Calculated properties

Q: What does r²SCAN+rVV10 give for Sb$_3$AsO$_6$(01$\bar{1}$5) surface [R$\bar{3}$m, rhombohedral]?
A: The E$_{surf}$ is 0.29 J/m2.